Calculated properties

Compound  Space group  Case  Theory  Remark  Defect formation enthalpy ΔHf [eV]
hexagonal VCo7  P-6m2  neutral antisite vanadium on the cobalt sublattice (site 2 of 3), 24-site supercell, μ_V at the V-rich limit  PET-OMat-S (machine-learned potential)  -  -0.09
triclinic Hf3Ta2NbC6  P-1  neutral carbon monovacancy (next to 3 Hf, 2 Nb and 1 Ta), relative to the pure elements, supercell of 24 atoms  OFR2  doubtful: it includes the strain energy of another functional's geometry  1.44
orthorhombic MgSiO3  Imm2  neutral antisite magnesium on the silicon sublattice (site 1 of 2), relative to the pure elements, supercell of 30 atoms  r2SCAN meta-GGA  -  5.49
rhombohedral La2TeH4  R-3m  neutral lanthanum monovacancy, relative to the pure elements, supercell of 49 atoms  optB88-vdW  doubtful: it includes the strain energy of another functional's geometry  8.48
tetragonal LaPdGaN  P4/nmm  neutral antisite gallium on the palladium sublattice, relative to the pure elements, supercell of 32 atoms  HSE06 hybrid DFT  doubtful: it includes the strain energy of another functional's geometry  0.83
monoclinic Sn2Ge7C3  Cm  neutral germanium monovacancy (site 2 of 7), relative to the pure elements, supercell of 48 atoms  MACE-MPA-0 (machine-learned potential)  -  1.03
monoclinic K2Se5  C2/m  neutral potassium monovacancy, 28-site supercell, μ_K at the K-rich limit  PET-MAD-S 1.6 (machine-learned potential)  -  2.76
orthorhombic SrInSn4  Immm  neutral indium monovacancy, relative to the pure elements, supercell of 24 atoms  r2SCAN meta-GGA  -  0.09